{"formula": "gas-phase dissociative electron attachment e⁻ + SiEtF → SiF + C2H5⁻", "xc": "r2SCAN-D4//ωB97X-D3(BJ)", "remark": "not checked against measurements", "thermochemical onset at 0 K [eV]": 3.21}
{"formula": "the gas-phase dissociative electron attachment e⁻ + PMe2(NHtBu) → PMe(NHtBu) + CH3⁻", "xc": "B2GP-PLYP-D3(BJ)//ωB97X-D3(BJ)", "remark": "not checked against measurements", "thermochemical onset at 0 K [eV]": 2.89}
{"formula": "the gas-phase dissociative ionization e⁻ + GeH2(SMe2) → GeH2 + Me2S⁺ + 2 e⁻", "xc": "PBE0-D3(BJ)//ωB97X-D3(BJ)", "remark": "not checked against measurements", "thermochemical onset at 0 K [eV]": 9.54}
{"formula": "gas-phase dissociative ionization e⁻ + HMe-amd → CH3NC(CH3)NH⁺ (rearranged) + CH3 + 2 e⁻", "case": "parent molecule: N,N'-dimethylacetamidine", "xc": "B2GP-PLYP-D3(BJ)//ωB97X-D3(BJ)", "remark": "this method's mean absolute error is over its lab check's limit", "thermochemical onset at 0 K [eV]": 9.50}
{"formula": "gas-phase dissociative electron attachment e⁻ + SnF4(NCMe) → SnF4⁻ + MeCN", "case": "NCMe: acetonitrile", "xc": "B2GP-PLYP-D3(BJ)//ωB97X-D3(BJ)", "remark": "not checked against measurements", "thermochemical onset at 0 K [eV]": -1.67}
{"formula": "gas-phase dissociative electron attachment e⁻ + Ta(iPr)Cl4 → TaCl4 + iPr⁻", "xc": "PBE0-D3(BJ)//ωB97X-D3(BJ)", "remark": "not checked against measurements", "thermochemical onset at 0 K [eV]": 2.43}
{"formula": "the gas-phase dissociative ionization e⁻ + In(SH)3 → In(SH)2⁺ + SH + 2 e⁻", "xc": "ωB97M-V//ωB97X-D3(BJ)", "remark": "not checked against measurements", "thermochemical onset at 0 K [eV]": 10.22}
{"formula": "polar dissociation of an isolated Co(CO)2(NO)(N2) molecule to Co(CO)2(N2)⁺ and NO⁻ by electron impact", "xc": "B2GP-PLYP-D3(BJ)//ωB97X-D3(BJ)", "remark": "not checked against measurements", "thermochemical onset at 0 K [eV]": 8.34}
{"formula": "gas-phase dissociative ionization e⁻ + MnMe2 → MnMe⁺ + CH3 + 2 e⁻", "xc": "ωB97M-V//ωB97X-D3(BJ)", "remark": "not checked against measurements", "thermochemical onset at 0 K [eV]": 9.42}
{"formula": "gas-phase dissociative electron attachment e⁻ + AlMe2(NiPr2) → AlMe2⁻ + NiPr2", "xc": "r2SCAN-D4//ωB97X-D3(BJ)", "remark": "not checked against measurements", "thermochemical onset at 0 K [eV]": 2.95}
{"formula": "process e⁻ + ZrF2(OH)2 → ZrF2(OH)⁻ + OH (DEA, gas phase)", "xc": "CCSD(T)//ωB97X-D3(BJ)", "remark": "not checked against measurements", "thermochemical onset at 0 K [eV]": 4.69}
{"formula": "Ru(C2H4)⁻ formation from gaseous Ru(C2H4)(CO) by electron-induced dipolar dissociation with loss of CO⁺", "xc": "r2SCAN-D4//ωB97X-D3(BJ)", "remark": "not checked against measurements; a ground state's spin is unsure", "thermochemical onset at 0 K [eV]": 15.58}
{"formula": "the gas-phase dissociative electron attachment e⁻ + HfCl3(NSi2H6) → HfCl3 + NSi2H6⁻", "xc": "ωB97M-V//ωB97X-D3(BJ)", "remark": "not checked against measurements", "thermochemical onset at 0 K [eV]": 2.04}
{"formula": "dissociative electron attachment to gas-phase TaF3Cl yielding F⁻ and TaF2Cl", "xc": "CCSD(T)//ωB97X-D3(BJ)", "remark": "not checked against measurements", "thermochemical onset at 0 K [eV]": 2.33}
{"formula": "dissociative electron attachment to gas-phase ZrCl(NH2) yielding Cl⁻ and Zr(NH2)", "xc": "r2SCAN-D4//ωB97X-D3(BJ)", "remark": "not checked against measurements; a ground state's spin is unsure", "thermochemical onset at 0 K [eV]": 1.84}
{"formula": "gas-phase dissociative ionization e⁻ + SiH3(NMe2) → SiH3⁺ + NMe2 + 2 e⁻", "xc": "CCSD(T)//ωB97X-D3(BJ)", "remark": "not checked against measurements", "thermochemical onset at 0 K [eV]": 11.92}
{"formula": "the gas-phase dissociative electron attachment e⁻ + TaEtCl4 → TaCl4⁻ + C2H5", "xc": "B2GP-PLYP-D3(BJ)//ωB97X-D3(BJ)", "remark": "not checked against measurements; a ground state's spin is unsure", "thermochemical onset at 0 K [eV]": 0.58}
{"formula": "dissociative electron attachment to gas-phase NiCl2(PH3) yielding Cl⁻ and NiCl(PH3)", "xc": "r2SCAN-D4//ωB97X-D3(BJ)", "remark": "not checked against measurements", "thermochemical onset at 0 K [eV]": -0.42}
{"formula": "gas-phase SH⁺ formation via e⁻ + ScCl2(SH) → ScCl2 + SH⁺ + 2e⁻", "xc": "CCSD(T)//ωB97X-D3(BJ)", "remark": "not checked against measurements", "thermochemical onset at 0 K [eV]": 14.59}
{"formula": "the gas-phase dissociative ionization e⁻ + AsFCl2 → AsCl2⁺ + F + 2 e⁻", "xc": "ωB97M-V//ωB97X-D3(BJ)", "remark": "not checked against measurements", "thermochemical onset at 0 K [eV]": 13.12}
{"formula": "the gas-phase dissociative electron attachment e⁻ + CoCp(CO) → CoCp⁻ + CO", "xc": "CCSD(T)//ωB97X-D3(BJ)", "remark": "not checked against measurements; some of this molecule's thresholds have a large triples correction; a structure keeps a stray imaginary mode", "thermochemical onset at 0 K [eV]": 1.25}
{"formula": "gas-phase ion-pair formation e⁻ + GaH(NMe3) → Ga(NMe3)⁺ + H⁻ + e⁻", "xc": "PBE0-D3(BJ)//ωB97X-D3(BJ)", "remark": "not checked against measurements", "thermochemical onset at 0 K [eV]": 6.92}
{"formula": "gas-phase dissociative ionization e⁻ + ZrCpMe → ZrMe⁺ + Cp + 2 e⁻", "xc": "ωB97M-V//ωB97X-D3(BJ)", "remark": "not checked against measurements", "thermochemical onset at 0 K [eV]": 10.69}
{"formula": "gas-phase dissociative ionization e⁻ + Ni(MeCp)2 → Ni(MeCp)⁺ + MeCp + 2 e⁻", "xc": "r2SCAN-D4//ωB97X-D3(BJ)", "remark": "not checked against measurements; a ground state's spin is unsure", "thermochemical onset at 0 K [eV]": 10.16}
{"formula": "the gas-phase ion-pair formation e⁻ + CH2CHO → CH2=C=O⁺ + H⁻ + e⁻", "case": "parent molecule: vinoxy radical", "xc": "ωB97M-V//ωB97X-D3(BJ)", "remark": "not checked against measurements", "thermochemical onset at 0 K [eV]": 10.27}
{"formula": "dissociative attachment of a free electron to HfF(OH)2 (gas phase, products Hf(OH)2⁻ and F)", "xc": "PBE0-D3(BJ)//ωB97X-D3(BJ)", "remark": "not checked against measurements", "thermochemical onset at 0 K [eV]": 6.47}
{"formula": "electron-impact fragmentation of CoCl2(PH3) gas into the cation CoCl(PH3)⁺ and the atomic anion Cl⁻", "xc": "PBE0-D3(BJ)//ωB97X-D3(BJ)", "remark": "not checked against measurements", "thermochemical onset at 0 K [eV]": 7.54}
{"formula": "gas-phase dissociative ionization e⁻ + ZnCp → Zn⁺ + Cp + 2 e⁻", "xc": "PBE0-D3(BJ)//ωB97X-D3(BJ)", "remark": "not checked against measurements", "thermochemical onset at 0 K [eV]": 10.01}
{"formula": "gas-phase dissociative ionization e⁻ + MoCp(OMe) → MoCp + OCH3⁺ (rearranged) + 2 e⁻", "xc": "B2GP-PLYP-D3(BJ)//ωB97X-D3(BJ)", "remark": "not checked against measurements", "thermochemical onset at 0 K [eV]": 12.31}
{"formula": "electron-impact fragmentation of NOI gas into the cation NI⁺ and the atomic anion O⁻", "xc": "ωB97M-V//ωB97X-D3(BJ)", "remark": "not checked against measurements; spin-contaminated", "thermochemical onset at 0 K [eV]": 13.79}
{"formula": "electron-impact fragmentation of CHCl gas into the cation CCl⁺ and the atomic anion H⁻", "xc": "CCSD(T)//ωB97X-D3(BJ)", "remark": "not checked against measurements; a ground state's spin is unsure; spin-contaminated", "thermochemical onset at 0 K [eV]": 11.36}
{"formula": "the gas-phase dissociative electron attachment e⁻ + Mo(O)MeCl → MoMeCl⁻ + O", "xc": "PBE0-D3(BJ)//ωB97X-D3(BJ)", "remark": "not checked against measurements", "thermochemical onset at 0 K [eV]": 4.95}